Crystal	Symmetry	Functional	Remark	Highest phonon wavenumber at q = 0 (without LO–TO splitting) [cm⁻¹]
Cs2Hg3Hf2S8 (cesium mercury hafnium sulfide)	P-1	HSE06	without LO-TO splitting	380